| compound | system | functional | remark | result |
|---|---|---|---|---|
| a shorted capacitor of wurtzite GaN (0001) between N-ended TiN(111) electrodes | 8 cation planes thick, rock-salt TiN strained to fit the film, abrupt single-domain model | PBEsol with a finer k-mesh on r2SCAN+rVV10 geometries | the same calculation in r2SCAN+rVV10 missed its lab check; the electrode is strained by up to 6.6%; an electrode reconstructed; sensitive to the k-mesh; includes any change in the interface's bonding | change in electron Schottky barrier height on polarization reversal (P away from minus toward the electrode) 0.00 eV |
| a shorted capacitor of polar (Pca21) ZrO2 (001) between Al(111) electrodes | 8 cation planes thick, fcc Al strained to fit the film, abrupt single-domain model, polarization counted from cubic fluorite | RPBE on r2SCAN+rVV10 geometries | the same calculation in r2SCAN+rVV10 missed its lab check; the electrode is strained by up to 6.5%; includes any change in the interface's bonding | change in electron Schottky barrier height on polarization reversal (P away from minus toward the electrode) -0.07 eV |
| polar orthorhombic Hf$_{0.5}$Zr$_{0.5}$O$_{2}$(001) thin film (space group Pca2_1) with silicon-terminated CoSi$_{2}$(001) top and bottom electrodes shorted together | thickness 12 cation planes, ordered alloy, CoSi$_{2}$ (fluorite structure) strained to the film, abrupt single-domain model, P relative to cubic fluorite | PBEsol on r2SCAN+rVV10 geometries | the same calculation in r2SCAN+rVV10 missed its lab check; the electrode is strained by up to 5.1%; includes any change in the interface's bonding | change in electron Schottky barrier height on polarization reversal (P away from minus toward the electrode) 0.01 eV |
| zero-bias MIM junction of FE Hf$_{0.5}$Zr$_{0.5}$O$_{2}$(001) (Pca2_1) with Ir(110) on both sides | thickness = 8 cation planes, ordered alloy configuration, misfit strain applied to the fcc Ir electrodes, abrupt interfaces and a single domain assumed, polarization w.r.t. nonpolar cubic fluorite | PBEsol on r2SCAN+rVV10 geometries | the same calculation in r2SCAN+rVV10 missed its lab check; includes any change in the interface's bonding | change in electron Schottky barrier height on polarization reversal (P away from minus toward the electrode) -0.09 eV |
| shorted SrRuO$_{3}$(001)/PbTiO$_{3}$(001)/SrRuO$_{3}$(001) MFM stack (tetragonal P4mm ferroelectric, RuO$_{2}$ electrode termination) | 17 cation planes thick, ending in PbO, cubic perovskite SrRuO3 strained to fit the film, abrupt single-domain model, with Sr in place of all the outermost cations at its top interface, at the bottom electrode | LDA on r2SCAN+rVV10 geometries | the same calculation in r2SCAN+rVV10 missed its lab check; carriers spilled into the film in r2SCAN+rVV10, so barriers and fields reflect a pinned band edge, not the interface; sensitive to spin; a band edge is near the Fermi level in r2SCAN+rVV10, so carriers may spill into the film; includes any change in the interface's bonding | change in electron Schottky barrier height on polarization reversal (P away from minus toward the electrode) 0.90 eV |
| a shorted capacitor of wurtzite GaN (0001) between C-ended TiC(111) electrodes | 8 cation planes thick, rock-salt TiC strained to fit the film, single domain | PBEsol on r2SCAN+rVV10 geometries | the same calculation in r2SCAN+rVV10 missed its lab check; an interface reacted; a band edge is near the Fermi level in r2SCAN+rVV10, so carriers may spill into the film; includes any change in the interface's bonding | change in electron Schottky barrier height on polarization reversal (P away from minus toward the electrode) -1.51 eV |
| (001)-oriented ferroelectric BaTiO$_{3}$ film (P4mm) sandwiched between short-circuited ruthenium-terminated RuAl(001) electrodes | thickness 17 cation planes, terminated by TiO$_{2}$, RuAl in the CsCl structure strained to match the ferroelectric, abrupt junctions, single-domain state | PBEsol with a finer k-mesh on r2SCAN+rVV10 geometries | the same calculation in r2SCAN+rVV10 missed its lab check; the electrode is strained by up to 5.9%; carriers spilled into the film in r2SCAN+rVV10, so barriers and fields reflect a pinned band edge, not the interface; includes any change in the interface's bonding | change in electron Schottky barrier height on polarization reversal (P away from minus toward the electrode) 0.53 eV |
| a shorted capacitor of tetragonal (P4mm) BaTiO3 (001) between VN(001) electrodes | 17 cation planes thick, ending in TiO2, rock-salt VN strained to fit the film, abrupt single-domain model | PBEsol on r2SCAN+rVV10 geometries | the same calculation in r2SCAN+rVV10 missed its lab check; carriers spilled into the film in r2SCAN+rVV10, so barriers and fields reflect a pinned band edge, not the interface; includes any change in the interface's bonding | change in electron Schottky barrier height on polarization reversal (P away from minus toward the electrode) 0.10 eV |
| a shorted capacitor of polar (Pca21) HfO2 (001) between Si-ended MoSi2(001) electrodes | 8 cation planes thick, tetragonal MoSi2 strained to fit the film, abrupt single-domain model, polarization counted from cubic fluorite | TASK on r2SCAN+rVV10 geometries | the same calculation in r2SCAN+rVV10 missed its lab check; includes any change in the interface's bonding | change in electron Schottky barrier height on polarization reversal (P away from minus toward the electrode) -0.78 eV |
| TiN/o-Hf$_{0.5}$Zr$_{0.5}$O$_{2}$/TiN stack in short circuit ((001)-oriented Pca2_1 film, Ti-terminated (111) electrodes) | 8 cation planes thick, ordered alloy, at -2% biaxial strain, rock-salt TiN strained to fit the film, abrupt single-domain model, polarization counted from cubic fluorite | TASK on r2SCAN+rVV10 geometries | the same calculation in r2SCAN+rVV10 missed its lab check; includes any change in the interface's bonding | change in electron Schottky barrier height on polarization reversal (P away from minus toward the electrode) 0.55 eV |
| ferroelectric t-PbTiO$_{3}$(001) (P4mm) between (001)-oriented platinum plates with no voltage across them | 17 cation planes thick, ending in TiO2, fcc Pt strained to fit the film, abrupt single-domain model, with Nb in place of all the outermost cations at its top interface, at the bottom electrode | LDA on r2SCAN+rVV10 geometries | the same calculation in r2SCAN+rVV10 missed its lab check; a band edge may be pinned at the Fermi level; includes any change in the interface's bonding | change in electron Schottky barrier height on polarization reversal (P away from minus toward the electrode) 0.34 eV |
| wurtzite Al$_{0.67}$Sc$_{0.33}$N(0001) film sandwiched between two Pt(111) electrodes under short-circuit boundary conditions | thickness 16 cation planes, cation-ordered alloy (zigzag chains of the less abundant cation), fcc-Pt strained in plane to the ferroelectric, atomically sharp interfaces, monodomain | spin-polarized r2SCAN+rVV10 on geometries relaxed without spin | the same calculation in r2SCAN+rVV10 missed its lab check; includes any change in the interface's bonding | change in electron Schottky barrier height on polarization reversal (P away from minus toward the electrode) -0.33 eV |
| shorted SrRuO$_{3}$(001)/BaTiO$_{3}$(001)/SrRuO$_{3}$(001) MFM stack (tetragonal P4mm ferroelectric, RuO$_{2}$ electrode termination) | 17-cation-layer film, BaO termination, biaxial epitaxial strain of -1%, SrRuO$_{3}$ (cubic perovskite) strained to the film lattice, abrupt monodomain model | RPBE on r2SCAN+rVV10 geometries | the same calculation in r2SCAN+rVV10 missed its lab check; sensitive to spin; a band edge is near the Fermi level in r2SCAN+rVV10, so carriers may spill into the film; includes any change in the interface's bonding | change in electron Schottky barrier height on polarization reversal (P away from minus toward the electrode) 0.91 eV |
| shorted capacitor of wurtzite Al0.67Sc0.33N (0001) on Pt(111) and under Al(111) | 8 cation planes thick, ordered alloy with zigzag chains of the rarer cation, fcc Pt and fcc Al strained to fit the film, abrupt single-domain model, at the top electrode | LDA on r2SCAN+rVV10 geometries | the same calculation in r2SCAN+rVV10 missed its lab check; an electrode reconstructed; includes any change in the interface's bonding | change in electron Schottky barrier height on polarization reversal (P away from minus toward the electrode) 0.11 eV |
| a shorted capacitor of polar (Pca21) Hf0.5Zr0.5O2 (001) between Mo(110) electrodes | 8 cation planes thick, ordered alloy, bcc Mo strained to fit the film, abrupt single-domain model, polarization counted from cubic fluorite, with 1/6 O added for each outermost cation at its top interface, at the bottom electrode | PBEsol with a finer k-mesh on r2SCAN+rVV10 geometries | the same calculation in r2SCAN+rVV10 missed its lab check; includes any change in the interface's bonding | change in electron Schottky barrier height on polarization reversal (P away from minus toward the electrode) 0.11 eV |
| hexagonal wurtzite Al$_{0.67}$Sc$_{0.33}$N(0001) slab between the N-terminated (111) surfaces of two HfN electrodes shorted together | film thickness 8 cation planes, less abundant cation ordered in zigzag chains, rock-salt-structured HfN strained in-plane to match the film, atomically sharp interfaces, single-domain state | PBEsol with a finer k-mesh on r2SCAN+rVV10 geometries | the same calculation in r2SCAN+rVV10 missed its lab check; an electrode reconstructed; includes any change in the interface's bonding | change in electron Schottky barrier height on polarization reversal (P away from minus toward the electrode) 0.72 eV |
| hexagonal wurtzite Zn$_{0.67}$Mg$_{0.33}$O(0001) slab between the N-terminated (111) surfaces of two TaN electrodes shorted together | film thickness 8 cation planes, less abundant cation ordered in zigzag chains, rock-salt-structured TaN strained in-plane to match the film, atomically sharp interfaces, single-domain state | PBEsol on r2SCAN+rVV10 geometries | the same calculation in r2SCAN+rVV10 missed its lab check; an electrode reconstructed; sensitive to the k-mesh; carriers spilled into the film in r2SCAN+rVV10, so barriers and fields reflect a pinned band edge, not the interface; includes any change in the interface's bonding | change in electron Schottky barrier height on polarization reversal (P away from minus toward the electrode) -0.47 eV |
| hexagonal wurtzite Zn$_{0.67}$Mg$_{0.33}$O(0001) slab between the Nb-terminated (111) surfaces of two NbN electrodes shorted together | 8 cation layers thick, ordered alloy with zigzag minority-cation chains, rock-salt NbN strained to match the film, single domain | RPBE on r2SCAN+rVV10 geometries | the same calculation in r2SCAN+rVV10 missed its lab check; an interface reacted; carriers spilled into the film in r2SCAN+rVV10, so barriers and fields reflect a pinned band edge, not the interface; includes any change in the interface's bonding | change in electron Schottky barrier height on polarization reversal (P away from minus toward the electrode) 0.67 eV |
| slab of Pca2_1 ZrO$_{2}$(111) in contact on both sides with the (111) surface of short-circuited iridium electrodes | 6 cation layers thick, fcc Ir strained to match the film, abrupt interfaces, single domain, polarization referenced to cubic fluorite | LDA on r2SCAN+rVV10 geometries | the same calculation in r2SCAN+rVV10 missed its lab check; includes any change in the interface's bonding | change in electron Schottky barrier height on polarization reversal (P away from minus toward the electrode) -0.18 eV |
| zero-bias MIM junction of FE Hf$_{0.5}$Zr$_{0.5}$O$_{2}$(001) (Pca2_1) with W(110) on both sides | 8 cation planes thick, ordered alloy, bcc W strained to fit the film, abrupt single-domain model, polarization counted from cubic fluorite, with 1/2 N added for each outermost cation at its top interface, at the bottom electrode | PBEsol on r2SCAN+rVV10 geometries | the same calculation in r2SCAN+rVV10 missed its lab check; includes any change in the interface's bonding | change in electron Schottky barrier height on polarization reversal (P away from minus toward the electrode) -0.27 eV |
| a shorted capacitor of polar (Pca21) Hf0.5Zr0.5O2 (111) between Ru(0001) electrodes | 6 cation planes thick, ordered alloy, hcp Ru strained to fit the film, abrupt single-domain model, polarization counted from cubic fluorite, with Si in place of all the outermost cations at its top interface, at the bottom electrode | PBEsol on r2SCAN+rVV10 geometries | the same calculation in r2SCAN+rVV10 missed its lab check; includes any change in the interface's bonding | change in electron Schottky barrier height on polarization reversal (P away from minus toward the electrode) -0.10 eV |
| a shorted capacitor of wurtzite Al0.67Sc0.33N (0001) between Al(111) electrodes | 8 cation planes thick, ordered alloy with zigzag chains of the rarer cation, fcc Al strained to fit the film, abrupt single-domain model, with 2/3 N added for each outermost cation at its top interface, at the bottom electrode | PBEsol with a finer k-mesh on r2SCAN+rVV10 geometries | the same calculation in r2SCAN+rVV10 missed its lab check; an electrode reconstructed; includes any change in the interface's bonding | change in electron Schottky barrier height on polarization reversal (P away from minus toward the electrode) -0.07 eV |
| a shorted capacitor of tetragonal (P4mm) BaTiO3 (001) between Pt(001) electrodes | 21 cation planes thick, ending in BaO, fcc Pt strained to fit the film, abrupt single-domain model | PBEsol on r2SCAN+rVV10 geometries | the same calculation in r2SCAN+rVV10 missed its lab check; includes any change in the interface's bonding | change in electron Schottky barrier height on polarization reversal (P away from minus toward the electrode) -0.41 eV |
| short-circuited RuAl(110)/wurtzite AlN(0001)/RuAl(110) capacitor | 8 cation layers, CsCl-type RuAl pseudomorphic to the film, single ferroelectric domain, abrupt junctions | PBEsol with a finer k-mesh on r2SCAN+rVV10 geometries | the same calculation in r2SCAN+rVV10 missed its lab check; the electrode is strained by up to 6.2%; an electrode reconstructed; includes any change in the interface's bonding | change in electron Schottky barrier height on polarization reversal (P away from minus toward the electrode) -0.29 eV |
| a shorted capacitor of tetragonal (P4mm) PbTiO3 (001) between Al(001) electrodes | 17 cation planes thick, ending in PbO, fcc Al strained to fit the film, abrupt single-domain model | PBEsol on r2SCAN+rVV10 geometries | the same calculation in r2SCAN+rVV10 missed its lab check; sensitive to the k-mesh; a band edge is near the Fermi level in r2SCAN+rVV10, so carriers may spill into the film; includes any change in the interface's bonding | change in electron Schottky barrier height on polarization reversal (P away from minus toward the electrode) 0.36 eV |
| hexagonal wurtzite Al$_{0.67}$Sc$_{0.33}$N(0001) slab between the Ti-terminated (111) surfaces of two TiN electrodes shorted together | 8 cation planes thick, ordered alloy with zigzag chains of the rarer cation, rock-salt TiN strained to fit the film, abrupt single-domain model, with 2/3 N added for each outermost cation at its top interface, at the bottom electrode | RPBE on r2SCAN+rVV10 geometries | the same calculation in r2SCAN+rVV10 missed its lab check; the electrode is strained by up to 5.6%; an electrode reconstructed; includes any change in the interface's bonding | change in electron Schottky barrier height on polarization reversal (P away from minus toward the electrode) -0.99 eV |
| a shorted capacitor of tetragonal (P4mm) PbTiO3 (001) between TiN(001) electrodes | 17 cation planes thick, ending in TiO2, rock-salt TiN strained to fit the film, abrupt single-domain model | TASK on r2SCAN+rVV10 geometries | the same calculation in r2SCAN+rVV10 missed its lab check; the electrode is strained by up to 8.1%; sensitive to the k-mesh; carriers spilled into the film in r2SCAN+rVV10, so barriers and fields reflect a pinned band edge, not the interface; includes any change in the interface's bonding | change in electron Schottky barrier height on polarization reversal (P away from minus toward the electrode) 0.36 eV |
| a shorted capacitor of polar (Pca21) ZrO2 (111) between Mo(111) electrodes | 6 cation planes thick, bcc Mo strained to fit the film, abrupt single-domain model, polarization counted from cubic fluorite | r2SCAN+rVV10 | this method missed its lab check; the electrode is strained by up to 6.8%; includes any change in the interface's bonding | change in electron Schottky barrier height on polarization reversal (P away from minus toward the electrode) -0.35 eV; n-type Schottky barrier shift for P away from the electrode relative to P toward it, rescaled to a thick ferroelectric layer -0.29 eV; effective interfacial screening length -0.040 Å |
| a shorted capacitor of polar (Pca21) HfO2 (111) between Ir(111) electrodes | 6 cation planes thick, fcc Ir strained to fit the film, abrupt single-domain model, polarization counted from cubic fluorite | PBEsol on r2SCAN+rVV10 geometries | the same calculation in r2SCAN+rVV10 missed its lab check; includes any change in the interface's bonding | change in electron Schottky barrier height on polarization reversal (P away from minus toward the electrode) -0.13 eV |
| slab of Pca2_1 Hf$_{0.5}$Zr$_{0.5}$O$_{2}$(001) in contact on both sides with the (001) surface of short-circuited rhodium electrodes | thickness = 8 cation planes, ordered alloy configuration, misfit strain applied to the fcc Rh electrodes, abrupt interfaces and a single domain assumed, polarization w.r.t. nonpolar cubic fluorite | PBEsol with a finer k-mesh on r2SCAN+rVV10 geometries | the same calculation in r2SCAN+rVV10 missed its lab check; the electrode is strained by up to 6.2%; an electrode reconstructed; includes any change in the interface's bonding | change in electron Schottky barrier height on polarization reversal (P away from minus toward the electrode) -0.37 eV |
| short-circuited CoAl(110)/wurtzite GaN(0001)/CoAl(110) capacitor | 8 cation layers, CsCl-type CoAl pseudomorphic to the film, single ferroelectric domain, abrupt junctions | r2SCAN+rVV10 | this method missed its lab check; sensitive to spin; includes any change in the interface's bonding | change in electron Schottky barrier height on polarization reversal (P away from minus toward the electrode) -0.85 eV; n-type Schottky barrier shift for P away from the electrode relative to P toward it, rescaled to a thick ferroelectric layer -0.83 eV; effective interfacial screening length -0.027 Å |